Simulation summary

With linear response in PBEsol, we obtain for LaCuSi3 in I4mm an electron-phonon coupling constant of 0.57.
With r²SCAN+rVV10, we obtain for Bi4CdTe7 in P-3m1 a static relative permittivity of 64.8.
Calculations on As2 Au1 Y1 in P4/nmm, No. 129 with r²SCAN+rVV10 yield a density ρ of 8.98 g/cm³, a cohesive energy of 4.41 eV/atom and an electronic DOS g(EF) of 0.216 per eV per atom.
Calculations on H2 Na1 Nb1 O4 in Pc, No. 7 with PBEsol yield a volume of 10.2 A^3/atom.
Calculations on ScGaCl4 in P2/c with HSE06 yield a theoretical minimum direct band gap of 3.85 eV.
With HSE06, we obtain for tetragonal rubidium cadmium trifluoride a theoretical minimum direct band gap of 5.28 eV.
With r2SCAN, we obtain for GeBr2 in Pnnm a maximum eigenvalue of the hole effective-mass tensor of 0.60 m0, a hole DOS mass of 0.88 m0, a vertical energy spacing from the valence band edge to the next band below of 1.40 eV and a minimum energy spacing between the highest and second-highest valence bands near the band edge of 1.23 eV.
Calculations on Tl2I3Br in C2/m with r²SCAN+rVV10 yield an E_form of -0.54 eV/atom.